Q: What does r2SCAN+U give for Co₃MnO₄ in Pmn2₁, No. 31?
A: The elastic shear modulus is 32 GPa and the modulus of elasticity in tension is 89 GPa.

Task: estimate the GGA-PBEsol result for Co₄Rh₅Pt in Amm2, No. 38.
Answer: elastic shear modulus 114 GPa and modulus of elasticity in tension 298 GPa

Task: estimate the r2SCAN meta-GGA result for LiBe₂AlO₄ in I-4, No. 82.
Answer: elastic shear modulus 103 GPa and modulus of elasticity in tension 257 GPa

Q: What does r2SCAN meta-GGA give for ordered Ge₀.₂₅Si₀.₇₅ in R-3, No. 148?
A: The elastic shear modulus is 70 GPa and the modulus of elasticity in tension is 164 GPa.

Q: What does r2SCAN meta-GGA give for MnCoNi3Be2Si in P-4m2?
A: The elastic shear modulus is 108 GPa and the modulus of elasticity in tension is 273 GPa.

Q: What does r2SCAN+rVV10 give for CdInBiTe in P2/m, No. 10?
A: The elastic shear modulus is 11 GPa and the modulus of elasticity in tension is 29 GPa.

Task: estimate the GGA-PBEsol result for Zr3Ta2N4 in P63/mmc.
Answer: elastic shear modulus 142.6 GPa and modulus of elasticity in tension 365 GPa

Q: What does r2SCAN+rVV10 give for ZrSe2S in P21/m?
A: The elastic shear modulus is 26 GPa and the modulus of elasticity in tension is 63 GPa.

Task: estimate the r2SCAN+U result for GdCrO4 in I41/amd.
Answer: elastic shear modulus 46 GPa and modulus of elasticity in tension 124 GPa

Q: What does r2SCAN+rVV10 give for AuF₄ in Fdd2, No. 43?
A: The elastic shear modulus is 12 GPa and the modulus of elasticity in tension is 33 GPa.

Task: estimate the r2SCAN meta-GGA result for Co2NiPt in Cmcm.
Answer: elastic shear modulus 94 GPa and modulus of elasticity in tension 247 GPa

Task: estimate the r2SCAN meta-GGA result for Sr₄CoPd₃ in Amm2, No. 38.
Answer: elastic shear modulus 20 GPa and modulus of elasticity in tension 50 GPa

Task: estimate the r2SCAN+U result for Cd₂Mn₃O₈ in C2/m, No. 12.
Answer: elastic shear modulus 57 GPa and modulus of elasticity in tension 153 GPa

Task: estimate the r2SCAN meta-GGA result for CuNiF₈ in C2/c, No. 15.
Answer: elastic shear modulus 20 GPa and modulus of elasticity in tension 52 GPa

Q: What does r2SCAN meta-GGA give for Co₄Pd₅ in I4/mmm, No. 139?
A: The elastic shear modulus is 70 GPa and the modulus of elasticity in tension is 185 GPa.

Q: What does r2SCAN meta-GGA give for RuSb in Pnma?
A: The elastic shear modulus is 60 GPa and the modulus of elasticity in tension is 159 GPa.

Task: estimate the r2SCAN+rVV10 result for Li₂C₂O₄·8H₂O in P-1, No. 2.
Answer: elastic shear modulus 15.5 GPa and modulus of elasticity in tension 39.1 GPa

Q: What does r2SCAN meta-GGA give for Zn₂RhO₄ in Imma, No. 74?
A: The elastic shear modulus is 57 GPa and the modulus of elasticity in tension is 154 GPa.

Task: estimate the r2SCAN meta-GGA result for Tc₃Rh in P6₃/mmc, No. 194.
Answer: elastic shear modulus 166 GPa and modulus of elasticity in tension 421 GPa

Task: estimate the r2SCAN meta-GGA result for TiWN₂ in P6₃/mmc, No. 194.
Answer: elastic shear modulus 163 GPa and modulus of elasticity in tension 420 GPa

Task: estimate the r2SCAN meta-GGA result for Zr₂WCrB₂N₂ in Amm2, No. 38 (spin polarization neglected).
Answer: elastic shear modulus 195 GPa and modulus of elasticity in tension 477 GPa

Q: What does r2SCAN+rVV10 give for rock-salt tin antimonide?
A: The elastic shear modulus is 33.4 GPa and the modulus of elasticity in tension is 84.9 GPa.

Task: estimate the r2SCAN meta-GGA result for Lu3Fe2AlSi2 in Cmcm.
Answer: elastic shear modulus 62.5 GPa and modulus of elasticity in tension 153 GPa

Q: What does r2SCAN meta-GGA give for Ba2TiO4 in I4/mmm?
A: The elastic shear modulus is 58 GPa and the modulus of elasticity in tension is 148 GPa.

Q: What does r2SCAN+U give for Zn₃CoO₄ in P3m1, No. 156?
A: The elastic shear modulus is 40 GPa and the modulus of elasticity in tension is 110 GPa.

Task: estimate the r2SCAN meta-GGA result for Fe3Ni4Zn in P4/mmm.
Answer: elastic shear modulus 80 GPa and modulus of elasticity in tension 210 GPa

Task: estimate the r2SCAN meta-GGA result for NiTaN2 in C2/m.
Answer: elastic shear modulus 62 GPa and modulus of elasticity in tension 170 GPa

Task: estimate the r2SCAN+rVV10 result for MgHfPt₂Sb₂ in P-4m2, No. 115.
Answer: elastic shear modulus 56 GPa and modulus of elasticity in tension 145 GPa

Q: What does r2SCAN meta-GGA give for YZrSiO₄(PO₄) in I-4m2, No. 119?
A: The elastic shear modulus is 89 GPa and the modulus of elasticity in tension is 231 GPa.

Q: What does r2SCAN meta-GGA give for In₃SnO₆ in R-3, No. 148?
A: The elastic shear modulus is 52 GPa and the modulus of elasticity in tension is 139 GPa.

Q: What does GGA-PBEsol give for Cr3Be3C in Fd-3m?
A: The elastic shear modulus is 184 GPa and the modulus of elasticity in tension is 438 GPa.

Q: What does r2SCAN+rVV10 give for Mg3(PO4)2·8H2O in C2/c?
A: The elastic shear modulus is 26 GPa and the modulus of elasticity in tension is 68 GPa.